We ran HSE06 ΔSCF on r2SCAN+rVV10 geometries on an In atom (in C2H6In; bonded to 2 C, and to As of the surface) of reacted InMe3 (split into C2H6In (on As) and CH3 (on Ga)) on bare (110) face of GaAs (coverage = 0.74/nm2) (remark: its lab check passed, but had no case like this; its calibration, in a metal, may not carry over; other products may be lower) and found that its In 3d5/2 binding energy (referenced to the vacuum level of the adsorbate-free surface, calibrated to one measured line) is 449.74 eV.

We ran r2SCAN ΔSCF on r2SCAN+rVV10 geometries on a surface In atom (bonded to 4 O, and to O of the adsorbate; 1.1 Å below the adsorbate-free surface's top heavy atom) beside reacted HCOOH (split into CHO2 (on In and Zn) and H (on O)) on clean amorphous InGaZnO4 surface (coverage = 0.86/nm2) (remark: its lab check passed, but had no case like this; one small patch, and a learned potential made the glass; its calibration, in a metal, may not carry over; other products may be lower) and found that its In 3d5/2 binding energy (referenced to the vacuum level of the adsorbate-free surface, calibrated to one measured line) is 450.84 eV.

We ran HSE06 ΔSCF on r2SCAN+rVV10 geometries on an In atom (bonded to 3 C, and to O of the surface) of intact adsorbed InMe3 on (0001) surface of α-quartz (SiO2) with 9.7 geminal silanol groups per nm² (coverage = 0.70/nm2) (remark: its lab check passed, but had no case like this; its calibration, in a metal, may not carry over) and found that its In 3d5/2 binding energy (referenced to the vacuum level of the adsorbate-free surface, calibrated to one measured line) is 449.47 eV.

When the bare (110) face of InP is calculated with r2SCAN ΔSCF on r2SCAN+rVV10 geometries (remark: its calibration, in a metal, may not carry over), the bulk-like In 3d5/2 binding energy at about 4 Å depth (vacuum-level reference, calibrated using one measured line) is 449.21 eV.

We ran PBEsol ΔSCF on r2SCAN+rVV10 geometries on a surface In atom (bonded to 5 O; 1.5 Å below the surface's top heavy atom; one of 6 alike) of surface-fluorinated bixbyite In2O3(111) (3.4 F_br/nm²) (remark: its lab check passed, but had no case like this; its calibration, in a metal, may not carry over) and found that its In 3d5/2 ionization potential (IP, relative to vacuum, aligned to one experimental line) is 450.18 eV.

We ran RPBE ΔSCF on r2SCAN+rVV10 geometries on an In atom (bonded to 3 C, and to O of the surface) of intact adsorbed InMe3 on Mo(110) slab with a p(2×1) array of O adatoms in threefold-coordinated hollows (½ monolayer) (coverage = 0.89/nm2) (remark: its lab check passed, but had no case like this; its calibration, in a metal, may not carry over; at best metastable, as a reacted form is lower) and found that its In 3d5/2 BE (vs. EF, one-point calibration to experiment) is 443.59 eV.

We ran RPBE ΔSCF on r2SCAN+rVV10 geometries on an In atom (bonded to 3 C, and to 3 Ru of the surface) of intact adsorbed InMe3 on O(2×2)/Ru(0001) surface with hcp-site O at 1/4 ML coverage (coverage = 0.99/nm2) (remark: its lab check passed, but had no case like this; its calibration, in a metal, may not carry over; at best metastable, as a reacted form is lower) and found that its In 3d5/2 BE (vs. EF, one-point calibration to experiment) is 443.06 eV.

We ran HSE06 ΔSCF on r2SCAN+rVV10 geometries on an In atom (bonded to 5 C) of gaseous (cyclopentadienyl)indium (InCp) (free molecule) (remark: its lab check passed, but lacked some of these elements; its calibration, in a metal, may not carry over) and found that its In 3d5/2 ionization potential (IP, relative to vacuum, aligned to one experimental line) is 450.64 eV.

We ran HSE06 ΔSCF on r2SCAN+rVV10 geometries on an In atom (in C2H6In; bonded to 2 C, and to 2 N of the surface) of reacted InMe3 (split into C2H6In (on N) and CH3 (on Si)) on amorphous Si3N4 bearing 4.3 NH2 groups and 4.3 NH groups per square nanometer (coverage = 0.86/nm2) (remark: its lab check passed, but had no case like this; one small patch, and a learned potential made the glass; the surface is metastable, as it has a lower form; its calibration, in a metal, may not carry over; other products may be lower) and found that its In 3d5/2 binding energy (referenced to the vacuum level of the adsorbate-free surface, calibrated to one measured line) is 449.07 eV.

When an In atom (bonded to 3 C, and to Si of the surface) of intact adsorbed InMe3 on pristine p(2×2)-reconstructed Si(100) with buckled dimers (coverage = 0.85/nm2) is calculated with r2SCAN ΔSCF on r2SCAN+rVV10 geometries (remark: its lab check passed, but had no case like this; its calibration, in a metal, may not carry over; at best metastable, as a reacted form is lower), the In 3d5/2 binding energy (referenced to the vacuum level of the adsorbate-free surface, calibrated to one measured line) is 447.73 eV.

We ran PBEsol ΔSCF on r2SCAN+rVV10 geometries on an In atom (in C2H6In; bonded to 2 C, and to 3 Rh of the surface) of the adsorbed product of the step InMe3 → InMe2* + Me* on adsorbate-free Rh(111) (coverage = 1.01/nm2) (remark: its lab check passed, but had no case like this; its calibration, in a metal, may not carry over; the product may have lower forms) and found that its In 3d5/2 BE (vs. EF, one-point calibration to experiment) is 443.35 eV.

We ran PBEsol ΔSCF on r2SCAN+rVV10 geometries on an In atom (bonded to 3 C, and to 3 Ir of the surface) of intact adsorbed InMe3 on (111) surface of iridium with 25% of its fcc hollows occupied by oxygen in a 2×2 superstructure (coverage = 0.98/nm2) (remark: its lab check passed, but had no case like this; its calibration, in a metal, may not carry over; at best metastable, as a reacted form is lower) and found that its In 3d5/2 BE (vs. EF, one-point calibration to experiment) is 442.59 eV.

We ran RPBE ΔSCF on r2SCAN+rVV10 geometries on an In atom (bonded to 2 C, and to 2 Ni of the surface) of intact adsorbed InMe3 on bare Pnma-NiSi(010) (shortest cell edge along b) (coverage = 0.89/nm2) (remark: its lab check passed, but had no case like this; the thin slab distorts; the surface is metastable, as it has a lower form; partly dissociated, with a bond stretched by over 18%; its calibration, in a metal, may not carry over; at best metastable, as a reacted form is lower) and found that its In 3d5/2 BE (vs. EF, one-point calibration to experiment) is 443.82 eV.

When an In atom (bonded to 3 C, and to O of the surface) of intact adsorbed InMe3 on hydroxylated monoclinic HfO2(-111), with 2.3 terminal OH and 2.3 bridging OH per nm² (coverage 0.76 per nm²) is calculated with PBEsol ΔSCF on r2SCAN+rVV10 geometries (remark: its lab check passed, but had no case like this; its calibration, in a metal, may not carry over), the In 3d5/2 binding energy (referenced to the vacuum level of the adsorbate-free surface, calibrated to one measured line) is 449.33 eV.

When an In atom (bonded to 3 C, and to N of the surface) of intact adsorbed InMe3 on bare (100) face of TiN (coverage = 0.86/nm2) is calculated with RPBE ΔSCF on r2SCAN+rVV10 geometries (remark: its lab check passed, but had no case like this; its calibration, in a metal, may not carry over; the hole is probably overscreened in this small cell), the In 3d5/2 BE (vs. EF, one-point calibration to experiment) is 444.91 eV.

When an In atom (bonded to N and 2 C) of gaseous (bis(trimethylsilyl)amido)diethylindium (InEt2(hmds)) (free molecule) is calculated with RPBE ΔSCF on r2SCAN+rVV10 geometries (remark: its lab check passed, but lacked some of these elements; its calibration, in a metal, may not carry over), the In 3d5/2 ionization potential (IP, relative to vacuum, aligned to one experimental line) is 450.14 eV.